| Formula | Case | Theory | Remark | Highest hydrogen mode frequency, harmonic [cm^-1] | QTAIM charge of H [e] |
|---|---|---|---|---|---|
| one H trapped in an O vacancy in amorphous Ga2O3 | charge state +1, H–Ga bond lengths 1.62, 2.04 and 2.18 Å, nearest H–O distance 2.44 Å | r2SCAN | a learned potential made the glass; this method's wavenumbers just missed their lab check | 1704 | -0.49 |
| hydrogen interstitial (H_i) in amorphous In-Si oxide with In:Si = 5:1 | q = -1, H–In = 1.70 Å, nearest O at 2.27 Å from H | r2SCAN | a learned potential made the glass; this method's wavenumbers just missed their lab check | 1857 | -0.26 |